HSE06-D3(BJ)//r2SCAN+rVV10 run on amorphous HfO2 with 6.7 OH per nm², dichlorobis(cyclopentadienyl)hafnium adsorbed on a full inhibitor layer of (dimethylamino)trimethylsilane (bound by SiMe3(NMe2) + H* → SiC3H9* + C2H7N; 2.5 per nm²), less one molecule per cell,, 1.19 nm² cell (remark: not checked against measurements; one patch of a glass that a learned potential made) finished: molecular ΔE_ads (negative for binding) = -1.33 eV
r2SCAN+rVV10 run on clean tungsten (110) surface, tetrakis(ethylmethylamido)hafnium adsorbed on a full inhibitor layer of ethanol (bound by EtOH → C2H5O* + ½ H2; 6.7 per nm²), less one molecule per cell,, supercell area of 1.48 nm² (remark: not checked against measurements; the reference layer relaxed to a lower form) finished: molecular ΔE_ads (negative for binding) = -0.84 eV
rev-vdW-DF2//r2SCAN+rVV10 run on a-Si3N4 with 4.3 NH2/nm² and 4.3 NH/nm², TiCl4 adsorbed on a full inhibitor layer of acetic acid (bound by AcOH + NH2* → C2H3O2* + NH3; 4.3 per nm²), supercell area of 1.16 nm² (remark: not checked against measurements; one patch of a glass that a learned potential made; the slab has a lower form) finished: molecular ΔE_ads (negative for binding) = -0.79 eV
HSE06-D3(BJ)//r2SCAN+rVV10 run on Cu2O(100) with 5.6 bridging OH/nm² (model of native copper oxide), tetrakis(ethylmethylamido)hafnium adsorbed, supercell area of 1.43 nm² (remark: not checked against measurements) finished: molecular ΔE_ads (negative for binding) = -1.60 eV
HSE06-D3(BJ)//r2SCAN+rVV10 run on SiOCH, modeled as methylated amorphous SiO2 with 2.8 Si-CH3 and 1.4 OH per nm², NH3 adsorbed on a full inhibitor layer of bis(dimethylamino)dimethylsilane (bound by SiMe2(NMe2)2 + H* → SiC4H12N* + C2H7N; 0.7 per nm²), supercell area of 1.45 nm² (remark: r2SCAN+rVV10 missed its lab check on layers' densities and losses; one patch of a glass that a learned potential made; the slab may have a lower form) finished: molecular ΔE_ads (negative for binding) = -0.36 eV
RPBE//r2SCAN+rVV10 run on clean copper (111) surface, butyltrihydroxysilane adsorbed, supercell area of 0.88 nm² (remark: not checked against measurements; crowded by its periodic images) finished: molecular ΔE_ads (negative for binding) = 0.54 eV
HSE06-D3(BJ)//r2SCAN+rVV10 run on a-Al2O3 substrate with 7.2 OH per nm² after the Ru(DMBD)(CO)3 precursor has reacted to give surface-bound Ru(DMBD)(CO)2 and free CO, H2 adsorbed, supercell area of 1.11 nm² (remark: not checked against measurements; one patch of a glass that a learned potential made; the slab has a lower form) finished: molecular ΔE_ads (negative for binding) = -0.13 eV
optB88-vdW//r2SCAN+rVV10 run on bare TiN(100) slab, bis(ethylbenzene)molybdenum adsorbed on a full inhibitor layer of butanethiol (bound by BuSH → C4H9S* + ½ H2; 5.6 per nm²), supercell area of 1.78 nm² (remark: not checked against measurements; a structure isn't fully relaxed; its electronic state is in doubt; the reference layer relaxed to a lower form) finished: molecular ΔE_ads (negative for binding) = -0.81 eV
optB88-vdW//r2SCAN+rVV10 run on clean molybdenum (110) surface, H2 adsorbed on a full inhibitor layer of 1,3-dimethylimidazol-2-ylidene (bound by IMe → C5H7N2* + ½ H2; 2.6 per nm²), supercell area of 1.54 nm² (remark: r2SCAN+rVV10 missed its lab check on layers' densities and losses) finished: molecular ΔE_ads (negative for binding) = -0.11 eV
r2SCAN+rVV10 run on bare Co(0001), MoO2Cl2 adsorbed on a full inhibitor layer of ethanol (bound by EtOH → C2H5O* + ½ H2; 5.4 per nm²), less one molecule per cell,, 1.47 nm² cell (remark: not checked against measurements; the reference layer relaxed to a lower form) finished: molecular ΔE_ads (negative for binding) = -2.49 eV
r2SCAN+rVV10 run on bare C54-TiSi2(001), tricarbonyl(trimethylenemethane)ruthenium adsorbed on a full inhibitor layer of aniline (bound by aniline → C6H6N* + H*; 4.5 per nm²), 1.57 nm² cell (remark: not checked against measurements; the slab has a lower form) finished: molecular ΔE_ads (negative for binding) = -0.42 eV
optB88-vdW//r2SCAN+rVV10 run on monoclinic ZrO2(-111), hydroxylated (4.5 bridging OH per nm²), bis(dimethylamino)dimethylsilane adsorbed, supercell area of 1.33 nm² (remark: not checked against measurements; includes a rearrangement of the surface) finished: molecular ΔE_ads (negative for binding) = -1.58 eV
rev-vdW-DF2//r2SCAN+rVV10 run on a-WO3 with 4.1 OH/nm² (W native oxide model), bis(2,4-dimethylpentadienyl)ruthenium adsorbed, supercell area of 1.46 nm² (remark: not checked against measurements; one patch of a glass that a learned potential made) finished: molecular ΔE_ads (negative for binding) = -1.02 eV
optB88-vdW//r2SCAN+rVV10 run on clean ruthenium (0001) surface, tetrakis(dimethylamido)hafnium adsorbed on a full inhibitor layer of hexanethiol (bound by HexSH → C6H13S* + ½ H2; 5.7 per nm²), supercell area of 1.57 nm² (remark: not checked against measurements) finished: molecular ΔE_ads (negative for binding) = -0.67 eV
optB88-vdW//r2SCAN+rVV10 run on amorphous Ta2O5 with 4.7 OH/nm², MoO2Cl2 adsorbed, supercell area of 1.27 nm² (remark: not checked against measurements; includes a surface proton's move; one patch of a glass that a learned potential made; the slab has a lower form) finished: molecular ΔE_ads (negative for binding) = -1.67 eV
r2SCAN+rVV10 run on OH-covered wurtzite CoO(0001) (5.7 bridging OH/nm²) as a model for the native oxide on Co, MoCl5 adsorbed on a full inhibitor layer of acetylacetone (enol) (bound by Hacac + OH* → C5H7O2* + H2O; 2.8 per nm²), supercell area of 1.40 nm² (remark: not checked against measurements; a surface atom is drawn up, over an unknown barrier; includes a rearrangement of the surface) finished: molecular ΔE_ads (negative for binding) = -3.40 eV
r2SCAN+rVV10 run on amorphous TiO2 with 4.1 OH/nm², tricarbonyl(trimethylenemethane)ruthenium adsorbed on a full inhibitor layer of trimethoxy(propyl)silane (bound by Si(nPr)(OMe)3 + H* → SiC5H13O2* + CH4O; 2.0 per nm²), less one molecule per cell,, supercell area of 1.46 nm² (remark: not checked against measurements; one patch of a glass that a learned potential made) finished: molecular ΔE_ads (negative for binding) = -0.82 eV